First-principles data

r2SCAN predicts that Hf$_2$ZrSb (Cmcm) has a volume of 23 Å³ per atom. HSEsol predicts that In$_3$AlSb$_4$ (P-43m) has a volume of 32 Å³ per atom. BSE on r²SCAN predicts that monoclinic ClMoO4Tb (C2/m) has a linear dichroism of the Cl K edge of 0.07 Mb and a depth of the Cl K edge's first peak under the conduction band by the Bethe-Salpeter equation of -3.0 eV. r²SCAN0 gives Hf$_2$TiO$_6$ (P4$_2$/mnm) a computed band gap of 5.5 eV. the Boltzmann equation for a metal (on r²SCAN's electron-phonon coupling, with PBEsol's spin-orbit correction) predicts that CsCl-type MgHg has a mean free path of electrons at 300 K in r2SCAN, with any correction for spin-orbit coupling of 9.5 nm, a phonon-limited resistivity at 300 K of 9.86 μΩ cm, a resistivity at 300 K of a square wire 8 nm wide in r2SCAN, with any correction for spin-orbit coupling of 17.3 μΩ cm, a Drude lifetime of the electrons at 300 K in r2SCAN, with any correction for spin-orbit coupling of 6.2 fs, a ratio of the highest to the lowest resistivity by direction in r2SCAN, with any correction for spin-orbit coupling of 1.00 and a phonon-limited resistivity at 300 K along the best direction in r2SCAN, with any correction for spin-orbit coupling of 9.86 μΩ cm. r2SCAN predicts that LuOs2Al10 (Cmcm) has a root-mean-square Fermi velocity of 3.21 10⁵ m/s, a plasma frequency along a of 1.86 eV, a plasma frequency along b of 2.30 eV and a plasma frequency along c of 2.14 eV. r2SCAN gives LiSrAs (Pnma) a density of 4.04 g/cm³, an energy above competing phases of -63 meV/atom and a cohesive energy of 3.29 eV/atom. r2SCAN gives WC-type niobium mononitride a width of the hyperbolic range of photon energy of 0.00 eV, a chroma C* of 2, a lightness L* of 72, a redness a* of 0.00, a yellowness b* of -2 and a share of sunlight that a flat surface absorbs of 57 %. r2SCAN gives the (311) surface of CoGe2 (Cmce) (no spin) a surface energy of 1.2 J/m². r2SCAN predicts that the (110) TiWN$_2$ surface (P4/mmm) has a surface energy of 1.1 J/m². HSE06, on the structure from r²SCAN+U predicts that Al$_4$V$_2$O$_9$ (P-3c1) has an electronic permittivity in HSE06 of 3.73. r2SCAN predicts that MgZn$_4$Se$_5$ (I-4) has a volume of 23 Å³ per atom. PBEsol, with HSE06's band energies gives Ti$_3$GeO$_8$ (C222) an acoustic phonons' share of the holes' resistance, to the nearest 5% of 5 %, a momentum relaxation time of holes of 11 fs, a hole mobility from full matrix elements, along the best axis of 6 cm²/(V s), a size of the Seebeck coefficient with 10¹⁸ holes per cm³, by that model of 660 μV/K, a holes' density-of-states mass on HSE06's bands of 6.13 mₑ and a weighted hole mobility, the mobility times the density-of-states mass to the power 3/2 of 87 cm²/(V s). ensemble Monte Carlo (on r²SCAN's valleys corrected by HSE06) gives Ag$_2$CdGeSe$_3$S (Cm) (remark: with imaginary phonons left out) a fall of the electrons' velocity between the field of its maximum and twice that field of 29 %, a maximum drift velocity of electrons of 1.644 10⁷ cm/s, a field at which electrons reach 90% of their maximum velocity of 13 kV/cm, an electron mobility along the field by Monte Carlo of 1400 cm²/(V s), a field at the electrons' peak velocity of 18 kV/cm and a mean energy of electrons at 100 kV/cm of 0.705 eV. r²SCANh gives CaHgO2 (R-3m) an electronic permittivity of 3.74, a lowest optical vibration at Γ of 121 cm⁻¹ and a highest vibration at Γ, with the longitudinal shift of 751 cm⁻¹. strained cells' stresses (r²SCAN) gives Na2SiO3 (Cmc21) a longitudinal modulus, as AMSET was given it of 122 GPa.